Simulation summary

GGA-PBEsol predicts that tetragonal RhNbTaTi [P4mm, no. 99] has a volume per atom of 16.1 Å³ per atom.
HSE gives the (110) surface of Nb2VMo [F-43m] (4.5 Å film) a calculated band gap of 0.00 eV.